substrate-free HfO$_2$ film 5 cation layers thick, cut parallel to the (211) plane of the antipolar Pbca crystal, 3 adsorbed HF per face per 89 Å² surface unit cell, indices based on a 10.0 × 5.2 × 5.0 Å unit cell / r2SCAN on r2SCAN+rVV10 geometries (remark: not checked against measurements) / surface energy (mean of both faces, relative to the crystal and free HF at 0 K): 0.25 J/m² / relative energy (references: bulk monoclinic P21/c and free HF, 0 K): 113.0 meV per cation / parent-crystal ΔE vs. bulk monoclinic (P21/c): 44.1 meV per cation / adsorption energy per HF relative to the bare film (negative if favorable): -2.103 eV
isolated slab of 6 cation layers cleaved from bulk Fm-3m fluorite CeO$_2$ parallel to (100), 1 O adsorbed as peroxide per 29 Å² cell on each surface / r2SCAN on r2SCAN+rVV10 geometries (remark: not checked against measurements) / surface energy (mean of both faces, relative to the crystal and free O2 at 0 K): 1.50 J/m² / excess energy over bulk cubic fluorite (Fm-3m) and gas-phase O$_2$ at 0 K: 459.3 meV per cation / ΔE per O added as peroxide (from bare film + O$_2$, ΔE < 0 favourable): -0.320 eV / abs. face-to-face vacuum-level offset: 0.00 eV
nickel disilicide(597) slab, bulk-terminated fluorite, (111)-vicinal surface with full Si-Ni-Si triple-layer terraces, most stable edge termination (PBEsol, μ midway between its limits), lowest-CN atom Si with CN = 5, stoichiometric step / PBEsol (remark: not checked against measurements) / surface energy: 1.39 J/m²
self-standing TiO$_2$(010) film of 6 cationic layers derived from the bulk brookite structure, 2 adsorbed HF per face per 47 Å² surface unit cell, indices based on a 9.2 × 5.4 × 5.1 Å unit cell / PBEsol on r2SCAN+rVV10 geometries (remark: not checked against measurements) / surface energy (mean of both faces, relative to the crystal and free HF at 0 K): -0.01 J/m² / adsorption energy per HF relative to the bare film (negative if favorable): -1.402 eV
a free-standing (010) film of 6 cation layers cut from antipolar orthorhombic (Pbca) ZrO2, indexed on a 10.1 × 5.3 × 5.1 Å cell, at +1.5% biaxial strain, bare / r2SCAN on r2SCAN+rVV10 geometries (remark: not checked against measurements; it may have no barrier to the lower form; only metastable) / surface energy (mean of both faces, relative to the equally strained crystal): 1.58 J/m² / total energy minus that of the strain-free bulk P21/c structure: 485.3 meV per cation / abs. face-to-face vacuum-level offset: 0.00 eV
substrate-free (10-10) slab of 4 cation planes cut from hexagonal La$_2$O$_3$ (space group P-3m1), 2×1 slab with H$_2$O adsorbed on both sides, 5 per 48 Å² on each, indexed to a 3.9 × 3.9 × 6.1 Å cell / LDA on r2SCAN+rVV10 geometries (remark: the same calculation in r2SCAN+rVV10 missed its lab check) / surface energy (mean of both faces, relative to the crystal and free H2O at 0 K): -1.39 J/m²
unsupported 5-cation-layer Hf$_{0.5}$Zr$_{0.5}$O$_2$ (111) slab cleaved from the centrosymmetric orthorhombic Pbcn phase, orientation referred to a 4.9 Å × 5.7 Å × 5.2 Å cell, cation planes alternately Hf and Zr, 2 surface O per 48 Å² on each face replaced with 2 F apiece / LDA on r2SCAN+rVV10 geometries (remark: not checked against measurements) / surface energy (mean of both faces, relative to the crystal and free HF and H2O at 0 K): -0.18 J/m² / energy measured from bulk monoclinic (P21/c) and reservoirs of free HF and H$_2$O at 0 K: 140.7 meV per cation / parent-crystal ΔE vs. bulk monoclinic (P21/c): 194.4 meV per cation / abs. face-to-face vacuum-level offset: 0.05 eV
a free-standing (100) film of 6 cation layers cut from rutile (P42/mnm) GeO2, 2×2 cell, with 3 HF taken up on each face per 51 Å² cell / r2SCAN on r2SCAN+rVV10 geometries (remark: not checked against measurements) / surface energy (mean of both faces, relative to the crystal and free HF at 0 K): -0.10 J/m² / total energy minus the energies of bulk rutile (P42/mnm) and isolated HF at 0 K: -27.5 meV per cation / adsorption energy per HF relative to the bare film (negative if favorable): -1.368 eV